First-principles data

* am-HfO₂ with a surface OH concentration of 6.7 per nm², surface Hf atom (bonded to 7 O; 2.6 Å below the adsorbate-free surface's top heavy atom) beside intact adsorbed HfCp(NMe2)3, θ = 0.84 nm⁻²: HSE06 ΔSCF on r2SCAN+rVV10 geometries (remark: its lab check passed, but had no case like this; one small patch, and a learned potential made the glass; its calibration, in a metal, may not carry over; at best metastable, as a reacted form is lower; a bond of the surface opens; less sure for a transition metal in a compound) BE(Hf 4f7/2) relative to E_vac of the surface prior to adsorption (single-line experimental calibration) 21.11 eV
* bare W(110), reaction Ru(tmm)(CO)3 → Ru(tmm)(CO)2* + CO* (Ru(tmm)(CO)3 = tricarbonyl(trimethylenemethane)ruthenium) at a full inhibitor layer of acetic acid (bound by AcOH → C2H3O2* + ½ H2; 7.4 per nm²), 1.48 nm² cell, gas at 10 Pa: transition-state theory on r2SCAN+rVV10 (remark: not checked against measurements; from a constrained structure, not a true saddle; with estimated vibrations) log10 of the pre-exponential factor for the reaction from the adsorbed state in s⁻¹ at 250 °C 10.4, log10[k(250 °C)/s⁻¹] for the adsorbed precursor state reacting -54.7
* reaction Ru(cymene)(chd)* + O* → Ru(cyclo[C(CH(CH2)(CH3))CHCHC(CH3)CHCH])(chd)* + OH* on Ru(10-15), chd: 1,3-cyclohexadiene, cymene: p-cymene: harmonic transition-state theory on optB88-vdW//rev-vdW-DF2 (remark: the same calculation in rev-vdW-DF2 missed its lab check on barriers; close to its periodic image, so may depend on the cell's size; the barrier may be far too high, as the path may not begin at the reactant's lowest pose) log10 of the site-normalized forward rate constant in s⁻¹ at unit coverages, 200 °C -7.4, log10 of the site-normalized forward rate constant in s⁻¹ at unit coverages, 300 °C -3.9, log10 of the site-normalized forward rate constant in s⁻¹ at unit coverages, 400 °C -1.3, log10 of the reverse reaction rate per site in s⁻¹ at unit coverages and 300 °C 0.9
* the gas-phase dissociative ionization e⁻ + PhOMe → Ph + OCH3⁺ (rearranged) + 2 e⁻, parent molecule: anisole: ωB97M-V//ωB97X-D3(BJ) thermodynamic threshold energy at 0 K 11.47 eV
* a-In-Zn-O (cation ratio In:Zn = 2:1), In atom (bonded to 5 O at 2.09 to 2.21 Å), quenched structure 2, no defects: LAK on r2SCAN geometries (remark: such values missed their lab check, which had only other elements; a learned potential made the glass) C_Q (e²qQ/h) of ¹¹⁵In 312 MHz
* GaN (wurtzite), La content 16.7% of cation sites, (0001) epitaxial film, -3% biaxial strain, alloy modeled by one Ga₄₀La₈N₄₈ SQS: GGA-PBEsol (remark: not checked against measurements) lattice constant a 3.217 Å, cell length c 5.451 Å
* V_O + 2 N (replacing 2 O beside the vacancy) near the a-InGaZnO₄/a-SiO₂ interface (model no. 2), 0.5 Å into the a-InGaZnO₄ from interface 1: HSE06 hybrid DFT (remark: one site in one model; the glass itself may hold the carrier; this method missed its lab check) +3/+1 CTL referenced to the VBM of amorphous InGaZnO₄ 0.94 eV, +1/0 CTL referenced to the VBM of amorphous InGaZnO₄ 1.77 eV
* amorphous In-Ga oxide (In:Ga = 1:5), O atom (bonded to 3 Ga; 3.00 Å from the defect) at an O vacancy holding one H (charge +1; as H on metal; the missing O was bonded to 1 In and 2 Ga; nearest metals Ga at 1.8 Å, In at 2.2 Å, Ga at 2.3 Å, Ga at 3.4 Å and Ga at 3.7 Å): LAK on r2SCAN geometries (remark: such values missed their lab check; a learned potential made the glass) ¹⁷O C_Q 4.80 MHz